First-principles data

Compound; Space group; System; Functional; Remark; Result
VRu₃; Pm3̄m, no. 221; -; PBEsol; -; "elastic constant C44 200.3 GPa; Poisson's ratio (Hill average) 0.288; longitudinal speed of sound in a polycrystal 6.789 km/s; transverse speed of sound in a polycrystal 3.706 km/s; elastic Debye temperature 519.8 K"
C₁₀H₅ClF₂P₂OS; P1̄, no. 2; -; LDA; -; calculated smallest direct gap 1.935 eV
AgCuInGaSe₄; I4̄, no. 82; -; r2SCAN; -; formation energy -0.55 eV per atom
VNbO₄; P4̄2₁m, no. 113; -; r2SCAN; -; calculated band gap 0.24 eV
Mg₂YSbO₆; R3, no. 146; fixed Mg₂YBiO₆ cell; rSCAN; doubtful; hole mass (harmonic mean over directions) 3.590 m_e
CTe₂; R3̄m, no. 166; -; HSE06+D3; -; "density 3.679 g/cm³; mean distance to the nearest neighbour 1.891 Å; lattice constant a 7.284 Å; lattice constant c 7.874 Å; mean distance from the Te site to its first shell of neighbours 1.891 Å"
CSe2; R-3c; -; r²SCAN+rVV10; -; mean electron effective mass 2.06 electron masses
LiH₃O₂; C2/m, no. 12; +1.5% biaxial strain in (001), no Poisson relaxation; r²SCANh; -; calculated band gap 6.38 eV
ZrAl₂; I4₁/amd, no. 141; -; PET-OMat-S (machine-learned potential); -; lowest optical phonon at the zone centre (negative if imaginary) 103.8 cm⁻¹
SrIr₂O₆; P3̄1m, no. 162; +0.75% strain applied along the [0001] axis; PBEsol; doubtful; volume 13.9 Å³ per atom
Al₂SeS; P2/m, no. 10; -; HLE16; -; hole mass (harmonic mean over directions) 1.237 m_e
In₄Al₂P₅As; P3m1, no. 156; (0001) plane strained biaxially by +1.6%; HSE06; -; "calculated smallest direct gap 1.530 eV; hole mass (harmonic mean over directions) 0.268 m_e; energy relative to the unstrained cell 5.897 meV/atom; mean in-plane stress, positive in tension 2.397 GPa"